Simulation summary

According to GGA-PBEsol, the surface step with line direction [010] on the (100) plane of Pt (Fm3̄m) (vicinal (401), 7.8 Å terraces, step height 1 ML, no reconstruction, Pt site with CN = 6 for r_cut = 3.32 Å) has a z − z_bulk (z along the outward normal of the vicinal surface) of -0.20 Å, an average change from bulk in the lengths of bonds to neighboring atoms of -3.6 % and a centre of the occupied d band (εd − EF) of -2.49 eV.
According to HSE06 (relaxed in HSE06), interstitial H in amorphous In2O3 (in cells of 150 atoms) (150-atom model no. 3, EF = E_CBM, chemical potential from ½H₂) (remark: a learned potential made the glass; the activation energy is too high, to judge by measurements on In-Ga-Zn oxides) has a ΔEf(min) + ΔEm(long-range) for charge state +1 of -0.35 eV.
According to HSE, Fe at the Zr position in monoclinic ZrO₂ (P2₁/c) (overall spin moment 6 μB when the defect charge is +2, 5 μB when it is +1) has a generalised configuration coordinate offset ΔQ between the +2 and +1 charge states of 2.42 amu^½ Å and a largest shift in atomic position between the relaxed +2 and +1 charge states of 0.15 Å.
At the r2SCAN on HSE06 geometries level, Mn on Ga's site next to P on N's site in wurtzite GaN (P63mc) (charge +1, spin 3/2, about Cs symmetry, nucleus: Ga with 3 N at 1.92 to 1.93 Å and 1 P at 2.25 Å, 3.72 Å from the atom with the most spin, mean of 2 alike) (remark: the isotropic part lacks core polarization; in a test radical the isotropic part was over 25% off the all-electron value) shows an A_iso(⁶⁹Ga) of 15.3 MHz and an anisotropic part (A∥ − a_iso)/2 of the ⁶⁹Ga hyperfine interaction of 1.96 MHz.
According to r2SCAN+rVV10, a surface O atom (bonded to Si, and to Hf of the adsorbate; 0.3 Å below the adsorbate-free surface's top heavy atom) beside the adsorbed product of the step O-HfCl3* + H → O-HfCl2* + HCl (earlier: HfCl4 binds at O-H and loses Cl as HCl) on OH-terminated α-cristobalite SiO₂(101) bearing 4.9 single Si–OH groups per square nanometer (surface coverage 0.61 nm⁻²) (remark: the product may have lower forms) has an O–Si bond length of 1.61 Å and an O(surface)-Hf(adsorbate) bond distance of 1.94 Å.
According to r2SCAN+rVV10, tetragonal (P42/nmc) HfO2 with Mg on 6.25% of the cation sites and compensating vacancies on 3.12% of the O sites (clamped to the polar phase's (001) plane at -2% biaxial strain, in its own lowest orientation, one quasi-random Hf30Mg2O62 cell) (remark: the tetragonal cell is distorted, and is tetragonal only on average) has a mean Bader charge on Mg atoms of 1.76 e, a mean Bader charge on Hf atoms of 2.73 e and a mean Bader charge on O atoms of -1.38 e.
According to r²SCAN, a Ga dangling bond (backed by three N) with added O near the interface of SiO2 on the polar faces of Al0.25Ga0.75N (0.6 Å into the Al0.25Ga0.75N from interface 1, the metal face, (0001), of Al0.25Ga0.75N against SiO2) (remark: one site in one model; a lower structure may be missing; the passivant also bonds to other atoms; the passivant doesn't stay bonded at the defect; the defect moves or rebonds away from this site; the same calculation in HSE06 missed its lab check) has a Fermi level position above the Al₀.₂₅Ga₀.₇₅N VBM where the stable charge state changes between +1 and -1 of 0.62 eV.
According to RPBE, Nb_1 on W(110) (remark: the same calculation in r2SCAN+rVV10 missed its lab check on metal adatoms) has a ΔE_ads from the free atom (negative = exothermic) of -6.073 eV.